DFT results

[r2SCAN] Sm2SiO4Te [No. 57], at 300 kelvin: 50% thermal conductivity accumulation frequency = 57 cm-1, 90% thermal conductivity accumulation frequency = 172 cm-1
[r2SCAN] C-type Tm2O3, at 600 kelvin: 50% thermal conductivity accumulation frequency = 48 cm-1, 90% thermal conductivity accumulation frequency = 119 cm-1
[r2SCAN] NbP2O7 [P21], at 600 K: 50% thermal conductivity accumulation frequency = 62 cm-1, 90% thermal conductivity accumulation frequency = 312 cm-1
[r2SCAN] SrCu2(TeO3)2Cl2 [No. 4], at 300 kelvin: 50% thermal conductivity accumulation frequency = 37 cm-1, 90% thermal conductivity accumulation frequency = 106 cm-1
[r2SCAN] AgSnTeO6 [No. 15], at 300 kelvin: 50% thermal conductivity accumulation frequency = 58 cm-1, 90% thermal conductivity accumulation frequency = 152 cm-1
[r2SCAN] CaCr2Se4 [No. 10], at 300 kelvin: 50% thermal conductivity accumulation frequency = 75 cm-1, 90% thermal conductivity accumulation frequency = 158 cm-1
[r2SCAN+U] Sr3Cr2O6 [No. 139], at 600 kelvin: 50% thermal conductivity accumulation frequency = 81 cm-1, 90% thermal conductivity accumulation frequency = 375 cm-1
[r2SCAN] Y3CuSiSe7 [No. 173], at 300 kelvin: 50% thermal conductivity accumulation frequency = 36 cm-1, 90% thermal conductivity accumulation frequency = 110 cm-1
[r2SCAN] Zn3MnSe4 [P-43m], at 300 K: 50% thermal conductivity accumulation frequency = 42 cm-1, 90% thermal conductivity accumulation frequency = 97 cm-1
[r2SCAN+U] W(PO4)F [C2/c], at 300 K: 50% thermal conductivity accumulation frequency = 60 cm-1, 90% thermal conductivity accumulation frequency = 234 cm-1
[r2SCAN+rVV10] SrCa2P2 [No. 164], at 300 kelvin: 50% thermal conductivity accumulation frequency = 57 cm-1, 90% thermal conductivity accumulation frequency = 168 cm-1
[r2SCAN+U] Ba2BiFeO6 [No. 225], at 600 kelvin: 50% thermal conductivity accumulation frequency = 76 cm-1, 90% thermal conductivity accumulation frequency = 284 cm-1